DFT results

tetragonal MgBeS2 [P-4m2] / DFT (r2SCAN) / m* of holes parallel to the (001) plane 0.85 m_0 / mh* along c 1.8 m_0
tetragonal Ba2Au3SnSb4 [P-4m2] / r2SCAN+rVV10 / unscreened free-electron (Drude) plasma energy 4.21 eV / lowest bare plasma energy over all polarisations 1.08 eV / lowest plasmon excitation energy 11.16 eV / solar absorptance of an opaque sample 44 % / visible light transmittance of a 10 nm film 26 % / energy width ΔE of the hyperbolic window 0.26 eV
SrMgAuSn2 [I-4m2] / DFT (r2SCAN) / Sr 4d projected DOS at the Fermi level (states/eV per Sr atom) 0.19 / Au 5d projected DOS at the Fermi level (states/eV per Au atom) 0.073 / Sn 5s projected DOS at the Fermi level (states/eV per Sn atom) 0.028 / Sn 5p projected DOS at the Fermi level (states/eV per Sn atom) 0.32
triclinic C4H3Cl4O4Rb [P-1] / r2SCAN+rVV10 / Vzz(Rb) 3.23 ×10²¹ V/m² / ηQ(Rb) 0.65 / size of the Rb NMR quadrupolar coupling CQ 10.4 MHz / Rb NQR frequency ν_NQR (highest line) 5.57 MHz